DFT results

1. gas-phase oxygen transfer CoCp(CO) + N2O → CoOCp(CO) + N2: PW6B95-D3(BJ)//ωB97X-D3(BJ) (remark: the same calculation in ωB97M-V missed its lab check on activation energies; part of the path wasn't followed, so the barrier may be higher) transition-state enthalpy at 298 K (relative to the separated reactants, triplet path, step 2 of 2) 54.0 kJ/mol
2. SiH4 on the bare (110) surface of rutile GeO2, coverage 0.93 per nm², intact: ωB97M-V//r²SCAN+rVV10 (remark: not checked against measurements; depends on the slab's thickness; at best metastable, as a reacted form is lower in r2SCAN+rVV10) adsorption energy (negative if bound) -0.54 eV
3. gaseous Ta(O)Me, name: methyloxotantalum: B2GP-PLYP-D3(BJ)//ωB97X-D3(BJ) (remark: not checked against measurements) vertical ionization energy 7.26 eV, adiabatic ionization energy 7.18 eV, adiabatic electron affinity 1.22 eV
4. antipolar orthorhombic (Pbca) ZrO2 with Gd on 6.25% of the cation sites and compensating vacancies on 1.56% of the O sites, clamped to the polar phase's (001) plane at -1% biaxial strain, in its own lowest orientation, one quasi-random Zr30Gd2O63 cell: HSE06 on r²SCAN+rVV10 geometries (remark: not checked against measurements; 4f levels left out) theoretical band gap (counting any defect levels) 4.91 eV
5. gaseous Sb(NMe2)3, name: tris(dimethylamido)antimony: PBE0-D3(BJ)//ωB97X-D3(BJ) (remark: not checked against measurements) vertical ionization energy 7.20 eV, adiabatic ionization energy 6.94 eV
6. pristine Ru(0001), Al atom (in C2H6Al; bonded to 2 C, and to 3 Ru of the surface) of the adsorbed product of the step AlMe3 → AlMe2* + Me*, coverage 0.99 per nm²: RPBE ΔSCF on r²SCAN+rVV10 geometries (remark: not checked against measurements; the product may have lower forms) core-level Al 2p3/2 binding-energy shift (relative to Al bonded to 3 C in gaseous AlMe3, after adding the adsorbate-free surface's work function) -1.89 eV
7. amorphous-phase AlOF, reaction Al(NMe2)* + F* + Ga(NMe2)3(g) → Al(NMe2)2* + GaF(NMe2)2(g) at a top Al atom (originally bonded to 4 F and 2 O), in a rebuilt form of the surface, 1.39 nm² cell: ωB97M-V//r²SCAN+rVV10 (remark: not checked against measurements; one site of one small amorphous model) reaction energy of the ligand's uptake 0.10 eV
8. *N2H4 → *NH2NH + *H on NH*-precovered Rh(211), 9.4 NH* nm⁻², 1.07 nm² cell: harmonic transition-state theory on rev-vdW-DF2 (remark: this method missed its lab check on clean surfaces' barriers; the surface itself rearranges) log10 of the forward rate constant in s⁻¹ (200 °C) 2.4, log10 of the forward rate constant in s⁻¹ (300 °C) 4.1, log10 of the forward rate constant in s⁻¹ (400 °C) 5.2, log10 of the backward rate constant in s⁻¹ (300 °C, per site at unit coverages) 2.0, log10 of the reaction probability per collision from the gas (300 °C, if the layer doesn't block it) -6.5
9. W(110) with adsorbed W(CO)3: rev-vdW-DF2 (remark: this method missed its lab check) formation energy (against W(s), CH4(g), H2O(g) and H2(g)) 3.20 eV
10. the aqueous conversion of [Ru(C6H4O2)(H2O)4] (octahedral, singlet, ligand bound by 2 phenolic O) to [Ru(C6H5O2)(OH)(H2O)4] (octahedral, singlet, ligand bound by 1 phenolic O, protonated at phenolic O), balanced by liquid water; ligand, in any protonation state: catecholate: PBE0-D3(BJ)/SMD//B3LYP-D4 with no outer waters (remark: not checked against measurements) standard Gibbs energy change at 25 °C 31.5 kJ/mol
11. NiSi (nickel silicide) (Pnma, No. 62), helium trapped by the silicon vacancy, He next to 6 Ni and 4 Si: r²SCAN (remark: rough, from a coarse k-mesh) relaxation volume -0.2 Å³
12. amorphous InGaZnO_x (In/Ga/Zn molar ratio 3/2/1), Zn atom (bonded to 4 O; 3.41 Å from the defect) at interstitial H (charge -1; as H on metal; nearest metals In at 1.7 Å, Zn at 2.8 Å, In at 3.1 Å, Ga at 3.2 Å and Ga at 3.2 Å): r²SCAN (remark: not checked against measurements; a learned potential made the glass; usually not the lowest form at this charge; without the cell's charged background, about 0.2 eV higher per unit of positive charge; with the core hole its sign may differ) initial-state Zn 1s binding-energy shift (relative to its element's mean in the defect-free film) 0.19 eV, initial-state Zn 1s binding-energy shift (relative to the same atom without the defect) -0.06 eV